Computed values

Calculations on the CF<sub>2</sub> adsorption complex on OH-covered amorphous HfO<sub>2</sub>, with 6.7 OH groups/nm² (coverage 0.84 per nm², intact) with r2SCAN+rVV10 (remark: partly dissociated, with a bond stretched by over 18%; one small patch, and a learned potential made the glass; at best metastable, as a reacted form is lower in r2SCAN+rVV10; a bond of the surface opens) yield a slab deformation energy of 1.70 eV, an adsorbate preparation energy of 0.74 eV, an interaction energy between the deformed adsorbate and the deformed surface of -4.20 eV, a nonlocal vdW term of the adsorption energy of -0.24 eV, an adsorption ΔZPE of 0.10 eV and a top harmonic vibrational wavenumber of the adsorbate of 1186 1/cm.